Computed values

a-InGaZnO (In:Ga:Zn = 3:2:1), O atom (neighbours In at 2.05 Å (which has 5 O), In at 2.15 Å (5 O), In at 2.16 Å (6 O); 3.01 Å from the defect) at an O vacancy (charge +1; the missing O was bonded to 2 In and 1 Ga; nearest metals In at 1.8 Å, In at 2.1 Å, Ga at 2.3 Å, In at 3.0 Å and Ga at 3.4 Å) / DFT-r2SCAN (remark: not checked against measurements; a learned potential made the glass; it may ionize in a larger cell; this form is never the stable one in HSE06) / A_iso(¹⁷O): -50.0 MHz / principal value of A(¹⁷O) with the smallest magnitude: -44.3 MHz / intermediate-magnitude principal component of the oxygen-17 hyperfine interaction: -44.4 MHz / principal value of A(¹⁷O) with the largest magnitude: -61.3 MHz
an O vacancy holding one H in amorphous Ga-Zn oxide (Ga:Zn = 5:1), charge +1, with H bonded to Ga at 1.66 Å, Ga at 1.77 Å, and 2.55 Å from the nearest O / DFT-r2SCAN (remark: a learned potential made the glass; this method's wavenumbers just missed their lab check) / largest harmonic wavenumber of the hydrogen vibrations: 1693 cm⁻¹ / Bader net charge on hydrogen: -0.49 e
NCO neutral loss (BH₂(NCO)⁻ → BH₂⁻, gas phase) / ωB97M-V//ωB97X-D3(BJ) (remark: not checked against measurements; a ground state's spin is unsure) / reaction energy for dissociation at 0 K: 5.87 eV
Si(100)-(2×1), with one OH and one H on each dimer, and every OH on the same side of the row, S atom (in CH4O2S, which has no bond to the surface; bonded to 2 O and C) of reacted MeSO3H (split into CH4O2S (with no bond to the surface) and O (on Si)), coverage 0.85 per nm² / r²SCAN on r²SCAN+rVV10 geometries (remark: other products may be lower) / Bader atomic charge q(S) in the electronic ground state: 1.86 e / QTAIM charge of S in the presence of the core hole, including the hole's charge: 1.39 e / adsorbate Bader electron gain in the core-hole state (overstates charge transfer): 0.13
Al₃Ti in #139, vacant Al site, Al on 4d in the ideal crystal, tetragonal D0_22 polymorph / r²SCAN + dilute-defect thermodynamics (remark: not checked against measurements) / low-temperature effective formation energy at exact stoichiometry: 2.65 eV
the aqueous conversion of [Zn(HCO3)(OH)(H2O)3] (trigonal bipyramidal, singlet, ligand bound by 1 O, protonated at O) to [Zn(HCO3)(OH)(H2O)2] (tetrahedral, singlet, ligand bound by 1 O, protonated at O), balanced by liquid water; ligand, in any protonation state: carbonate / ωB97M-V/SMD//B3LYP-D4 with no outer waters (remark: not checked against measurements) / change in standard Gibbs free energy at 25 °C: -2.1 kJ mol⁻¹
amorphous InGaZnO4, O atom (bonded to 1 In and 2 Ga; 3.05 Å from the defect) at an O vacancy holding one H (charge -1; as H on metal; the missing O was bonded to 3 In and 1 Ga; nearest metals Ga at 2.0 Å, Ga at 2.2 Å, In at 2.3 Å, In at 2.3 Å and In at 2.9 Å) / DFT-r2SCAN (remark: such values missed their lab check; a learned potential made the glass; metals trap two of the electrons, and in HSE06 such forms are almost never as stable as charge +1; includes a lasting rearrangement of the glass) / C_Q (e²qQ/h) of ¹⁷O: 3.49 MHz / ηQ: 0.85
isolated system of one neutral boron atom and one neutral sulfur atom, head-on approach along the lowest potential curve found, at the stated c.m. energy / scalar-relativistic Hartree-Fock (remark: not checked against measurements) / apsis of the collision at 1 eV: 1.254 angstrom / apsis of the collision at 3 eV: 1.209 angstrom / apsis of the collision at 10 eV: 1.103 angstrom / apsis of the collision at 30 eV: 0.941 angstrom / apsis of the collision at 100 eV: 0.685 angstrom / apsis of the collision at 300 eV: 0.4621 angstrom
organosilicate glass (SiCOH) with 25% of its bridges as Si-CH₂-Si (Si₃₂C₁₆O₄₈H₃₂ model), one H2O molecule, deepest energy well in a single cell, centered 2.22 Å from the closest atom of the undisturbed matrix, with a closest contact of 1.92 Å between H and O / r²SCAN+rVV10 (remark: not checked against measurements; the glass is a bond-switching model) / energy of solution from the gas phase (negative if energetically favourable): -0.57 eV / ZPE correction to E_sol: 0.09 eV
isolated system of one neutral boron atom and one neutral argon atom, lowest-energy electronic solution found, interaction potential in units of the bare nucleus–nucleus Coulomb energy / scalar-relativistic r²SCAN (remark: not checked against measurements) / screening function φ(0.07 Å): 0.625 / screening function φ(0.1 Å): 0.530 / screening function φ(0.125 Å): 0.467 / screening function φ(0.15 Å): 0.416 / screening function φ(0.2 Å): 0.338 / screening function φ(0.25 Å): 0.275
elementary step IrI₂* → IrI* + I* on the Si-terminated (011) surface of IrSi (axes b < a < c) / r²SCAN+rVV10//rev-vdW-DF2 (remark: this method puts whole depositions too far uphill) / reaction energy at infinite separation of the adsorbed species: 0.09 eV
TiO₂ in the anatase structure with Ti-site substitution of 2 Hf per 8 f.u., stress-free C2/m structure, one SQS configuration, indexed on the ideal anatase cell with a ≤ b / PBEsol on r²SCAN+rVV10 geometries (remark: not checked against measurements; functionals give different space groups) / a-axis Born effective charge averaged over the Ti atoms: 6.39 e / mean Born charge of titanium in the b direction: 6.21 e / mean titanium Born dynamical charge along c: 5.38 e / a-axis Born effective charge averaged over the Hf atoms: 5.79 e / mean Born charge of hafnium in the b direction: 5.96 e / mean hafnium Born dynamical charge along c: 5.60 e
the reaction PtI* → Pt* + I* on Si-terminated PtSi(011) (axes b < a < c) / rev-vdW-DF2 (remark: this method missed its lab check) / activation energy (Ea) relative to the adsorbed reactant state: 0.22 eV
multilayer MoS₂ (N = 4 layers) in AbA/BcB/CaC/AbA registry, stacking order: bottom → top, anions: uppercase, applied field: D/ε0 out of plane, positive direction: up, geometry: fixed / rev-vdW-DF2 (remark: not checked against measurements) / calculated band-gap energy at 2 V/nm: 0.632 eV
SiCl₃N(CH₃)₂* → SiCl₂N(CH₃)₂* + Cl* on the Si-terminated CoSi₂(111) surface / r²SCAN+rVV10//rev-vdW-DF2 (remark: not checked against measurements) / reaction energy at infinite separation of the adsorbed species: -1.38 eV
amorphous In-Ga-Zn oxide (In:Ga:Zn = 3:1:2), O atom (bonded to 3 In; 2.73 Å from the defect) at an O vacancy holding one H (charge -1; as H on metal; the missing O was bonded to 2 In, 1 Ga and 1 Zn; nearest metals Ga at 1.9 Å, Zn at 1.9 Å, In at 2.1 Å, In at 2.3 Å and In at 3.7 Å) / DFT-r2SCAN (remark: such values missed their lab check; a learned potential made the glass; metals trap two of the electrons, and in HSE06 such forms are almost never as stable as charge +1) / C_Q (e²qQ/h) of ¹⁷O: 4.94 MHz / ηQ: 0.56
the aqueous oxidation of the Si-Si bond of Si(SiH3)2(OH)-SiH3 (a cluster model of silicon) by peracetic acid with HF, 3 further explicit waters, etchant at 1 mol/L, its parts already together, multistep oxidation / ωB97M-V/C-PCM//B3LYP-D4 (remark: this method missed its lab check; the change with temperature is unreliable) / log10 of the Eyring rate constant per bond (s⁻¹) at 80 °C and 1 M preassociated etchant: -3.8
GaAs in F-43m, Cu on Ga's site at the As core of the 30° Shockley partial, Burgers vector 1/6⟨112⟩, line along ⟨110⟩, glide plane (111), core structure: glide set, with its core atoms paired along the line, one defect per 16.0 Å of line / HSE06 on r²SCAN geometries (remark: the same calculation in r2SCAN missed its lab check in Si; includes the potential of a charged line, which depends on the cell) / Eb to the dislocation (q = -2, Eb > 0 attractive): 0.69 eV / Eb to the dislocation (q = -1, Eb > 0 attractive): 0.88 eV
amorphous TiO2 with 4.1 OH per nm², reaction O-H* + TiCl4 → O-TiCl3* + HCl at a full inhibitor layer of butanethiol (bound by BuSH + OH* → C4H9S* + H2O; 2.7 per nm²), 1.46 nm² cell / HSE06-D3(BJ)//r²SCAN+rVV10 (remark: not checked against measurements; one patch of a glass that a learned potential made) / ΔEr for forming the adsorbed products from the non-interacting reactants: -0.96 eV
RhB in #194, after r2SCAN structural relaxation / PBEsol + Boltzmann transport with a constant mean free path (remark: the same calculation in r2SCAN missed its lab check) / 295 K Hall concentration (unsigned, from the mean Hall coefficient): 5.76 ×10²² cm⁻³ / μ_Hall/ℓ (T = 295 K, MFP ℓ in nm): 0.604 cm²/(V s)
α-Al₂O₃, Al-site Be, charge state -1, off-center Be, free-carrier scattering neglected, defect concentration 1×10²⁰ cm⁻³ / HSE06 (partly with r²SCAN force constants) + T-matrix and Boltzmann transport (remark: the same calculation in r2SCAN missed its lab check on dopants that give free carriers; the defect's scattering is probably a little low) / κL (⊥ c, 300 K): 32.7 W m⁻¹ K⁻¹ / κph(300 K) along c: 32.8 W m⁻¹ K⁻¹
a 5-atom Ag cluster on monolayer h-BN, lowest form found, unreacted with the surface / rev-vdW-DF2 (remark: the same calculation in r2SCAN+rVV10 missed its lab check; the program warned about an electronic state) / energy per atom to break the cluster up completely into isolated adatoms on the surface: 1.23 eV / dissociation energy for loss of one atom as an isolated adatom: 1.50 eV / formation energy per atom relative to the bulk metal: 1.35 eV / binding energy per atom relative to free atoms (positive = bound): 1.42 eV / fragmentation energy, N → 3 + 2 atoms, both fragments adsorbed: 1.62 eV
anatase TiO2 with 1 Al for Ti and 1 V for Ti in 16 formula units, lowest arrangement found, stress-free, space group P1 / r²SCAN+rVV10 (remark: not checked against measurements) / O character of the VBM: 0.96 / fraction of V character at the bottom of the conduction band: 0.58 / fraction of Ti character at the bottom of the conduction band: 0.28 / fraction of O character at the bottom of the conduction band: 0.14
coincidence interface of NiAl(110) with Ru(0001), 8:15 coincidence cell, rotation angle 30°, Ru strained by -0.2% and -2.2% / DFT-r2SCAN (remark: an idealized interface) / shortest Al-Ru distance across the interface: 2.43 angstrom / shortest Ni-Ru distance across the interface: 2.44 angstrom
dissociative electron attachment to gas-phase AsHBr₂ yielding H⁻ and AsBr₂ / CCSD(T)//ωB97X-D3(BJ) (remark: not checked against measurements) / reaction threshold energy from thermochemistry at 0 K: 2.04 eV
Ca-alloyed RP Sr₂TiO₄ (4 Sr → Ca per 4 f.u.), lowest arrangement found, stress-free, space group P-421m, the ideal Ruddlesden-Popper cell's axes a ≤ b, single domain at 0 K and fixed strain / DFT-PBEsol (remark: the same calculation in r2SCAN+rVV10 missed its lab check) / dielectric constant along b between fields of ±1 MV/cm: 73.3 / field-induced polarization along b at 1 MV/cm: 6.40 μC cm⁻² / energy-storage density W at E = 1 MV/cm (E ∥ b): 3.11 J/cm³
aqueous equilibrium [Au(H2O)2]⁺ + C3H2O4²⁻ ⇌ [Au(C3H3O4)(OH)]⁻ + H2O, ligand, in any protonation state: malonate / ωB97M-V/C-PCM//B3LYP-D4 with no outer waters (remark: the same calculation in ωB97M-V/SMD missed its lab check) / log K for binding at 25 °C: 22.1
Al(C₂H₅)₂F* → Al(C₂H₅)₂* + F* on the Al-terminated Al₃Ta(110) surface / harmonic transition-state theory on rev-vdW-DF2 (remark: this method missed its lab check on barriers) / decadic logarithm of the forward rate coefficient in s⁻¹ at 200 °C: 5.9 / decadic logarithm of the forward rate coefficient in s⁻¹ at 300 °C: 7.2 / decadic logarithm of the forward rate coefficient in s⁻¹ at 400 °C: 8.0 / log10(k_rev/s⁻¹) at 300 °C, per site at unit coverages: 11.7 / log10 of the reactive sticking probability at 300 °C: 0.0
a-InGaZnO (In:Ga:Zn = 2:2:1), In atom (bonded to 5 O at 2.10 to 2.23 Å), pristine structure from quench run 5 / HSE06 on r²SCAN geometries (remark: such values missed their lab check, which had only other elements; a learned potential made the glass; the sign means little, as η is near 1) / ¹¹⁵In NQCC (C_Q): -202 MHz
gas-phase negative-ion formation process SI + e⁻ → I⁻ + S / r²SCAN-D4//ωB97X-D3(BJ) (remark: not checked against measurements) / reaction threshold energy from thermochemistry at 0 K: -0.63 eV
beta-SiC, Si-site Ga, net charge -1 e / DFT-r2SCAN / shortest Ga–C distance around Ga (×4): 2.00 angstrom / k_stretch(Ga–C) for the 4 nearest C atoms: 8.2 eV/Å²
decomposition of adsorbed CCHCHCO to adsorbed CHCHC and adsorbed CO on the Rh(211) surface / RPBE//rev-vdW-DF2 (remark: not checked against measurements) / reaction energy at infinite separation of the adsorbed species: -1.38 eV